DFT results

Within RPBE//rev-vdW-DF2, the surface reaction (CH₃)₃CNH₂_ads → CH₃C(CH₂)(CH₃)NH₂_ads + H_ads on Ru(0001) with 2.0 × 10¹⁴ cm⁻² of preadsorbed CH₂CHCHCH₂ (lateral cell area: 1.02 nm²) (remark: any barrier to entering the layer is left out) is found to have an energy of the activated complex relative to the reactant in the gas phase of 1.31 eV.
the reaction Rh(MeCp)(chd)* → Rh(cyclo[CH2CHCHCHCHCH])(MeCp)* + H* on Rh(111) precovered with 7.6 O per nm² (1.57 nm² cell, chd: 1,3-cyclohexadiene) was studied in r2SCAN+rVV10//rev-vdW-DF2 (remark: the same calculation in rev-vdW-DF2 missed its lab check on clean surfaces' barriers; the layer has a lower arrangement that the search missed; the layer rearranges into a higher form than its reference, and a lower one may exist; the search may have missed a lower arrangement of the layer; any barrier to entering the layer is left out; the slab's lower magnetic state isn't used), where its energy of the activated complex relative to the reactant in the gas phase equals -0.76 eV.
Within r2SCAN+rVV10//rev-vdW-DF2, the reaction Mo(C6H6)2* → Mo(C6H6)* + C6H6* on Mo(321) precovered with 10.8 NH per nm² (1.67 nm² cell) (remark: the same calculation in rev-vdW-DF2 missed its lab check on clean surfaces' barriers; a lower path may have been missed) is found to have an energy of the activated complex relative to the reactant in the gas phase of 0.42 eV.